Computed values

| Formula | Case | Functional | Remark | Result |
|---|---|---|---|---|
| (0001)-oriented β-Si₃N₄ with surface concentrations of 6.0 × 10¹⁴ NH₂/cm² and 6.0 × 10¹⁴ NH/cm² | surface N atom (bonded to H and Si, and to Si of the adsorbate; donating an H bond to N; level with the adsorbate-free surface's top heavy atom) beside the adsorbed product of the step N-SiH3* + H → N-SiH2* + H2 (earlier: SiH3(NiPr2) binds at N-H and loses NiPr2 as HNiPr2), coverage 0.67 per nm² | r²SCAN ΔSCF on r²SCAN+rVV10 geometries | its lab check passed, but had no case like this; the product may have lower forms | binding energy Eb of the nitrogen 1s level with respect to the vacuum level of the surface without adsorbates (calibrated to one measured line) 401.55 eV; N 1s core-level shift with respect to the substrate line 1.13 eV; ΔBE_initial(N 1s) vs. substrate peak 0.81 eV; N 1s XPS shift due to final-state effects, measured from the substrate's own peak 0.32 eV |
| p(2×2)-O/Ir(111) (0.25 ML, fcc hollow) | N atom (bonded to N and O) of intact adsorbed N2O, coverage 0.98 per nm² | PBEsol ΔSCF on r²SCAN+rVV10 geometries | at best metastable, as a reacted form is lower | N 1s binding energy (referenced to the Fermi level, calibrated to one measured line) 402.87 eV |
| amorphous SiO2 with 4.1 OH per nm² | N atom (in a molecule with no bond to the surface; bonded to 2 C and Zr; one of 3 alike) of intact adsorbed ZrCp(NMe2)3, coverage 0.69 per nm² | r²SCAN ΔSCF on r²SCAN+rVV10 geometries | its lab check passed, but had no case like this; one small patch, and a learned potential made the glass; the surface is metastable, as it has a lower form; at best metastable, as a reacted form is lower | binding energy Eb of the nitrogen 1s level with respect to the vacuum level of the surface without adsorbates (calibrated to one measured line) 403.46 eV |
| pristine TiN(100) | surface N atom (bonded to 5 Ti, and to Hf of the adsorbate; 0.2 Å above the adsorbate-free surface's top heavy atom) beside intact adsorbed HfBr4, coverage 0.86 per nm² | PBEsol ΔSCF on r²SCAN+rVV10 geometries | its lab check passed, but had no case like this | N 1s binding energy (referenced to the Fermi level, calibrated to one measured line) 397.87 eV; N 1s core-level shift with respect to the substrate line 0.44 eV |
| pristine AlN(10-10) | surface N atom (bonded to 3 Al, and to Si of the adsorbate; level with the adsorbate-free surface's top heavy atom) beside reacted SiH4 (split into SiH3 (on N) and H (on Al)), coverage 1.08 per nm² | HSE06 ΔSCF on r²SCAN+rVV10 geometries | its lab check passed, but had no case like this; other products may be lower | binding energy Eb of the nitrogen 1s level with respect to the vacuum level of the surface without adsorbates (calibrated to one measured line) 402.14 eV; N 1s core-level shift with respect to the substrate line 1.02 eV |
| bare Ru(0001) surface | N atom (bonded to 2 C, and to Ru of the surface) of intact adsorbed imidazole, coverage 0.99 per nm² | PBEsol ΔSCF on r²SCAN+rVV10 geometries | its lab check passed, but had no case like this | N 1s binding energy (referenced to the Fermi level, calibrated to one measured line) 398.26 eV |
| hydroxylated (-111) surface of monoclinic HfO₂ with 2.3 terminal and 2.3 bridging OH groups per nm² | N atom (bonded to 2 C and Zr; one of 2 alike) of intact adsorbed Zr(NMe2)4, coverage 0.76 per nm² | HSE06 ΔSCF on r²SCAN+rVV10 geometries | its lab check passed, but had no case like this; at best metastable, as a reacted form is lower | binding energy Eb of the nitrogen 1s level with respect to the vacuum level of the surface without adsorbates (calibrated to one measured line) 402.71 eV |